Computed values

crystal; case; functional; remark; switching barrier [meV per formula unit]; energy of the reversed state relative to the start, with the dopants left in place [meV per formula unit]; spontaneous polarization (half the charge switched along c) [μC/cm²]
polar orthorhombic (Pca21) Hf0.5Zr0.5O2 with Al on 12.5% of the cation sites and W on 6.25% of the cation sites; stress-free, one quasi-random Hf13Zr13Al4W2O64 cell, uniform polarization reversal with oxygen crossing the cation planes, through Pbcm; r²SCAN+rVV10; not checked against measurements; 159.3; 2.8; 82.4
polar orthorhombic (Pca21) Hf0.5Zr0.5O2 with Sr on 3.12% of the cation sites and compensating vacancies on 1.56% of the O sites; (001) film at -3% biaxial strain, one quasi-random Zr16Hf15SrO63 cell, uniform polarization reversal through the tetragonal structure; PBEsol; not checked against measurements; 53.0; 34.6; 56.3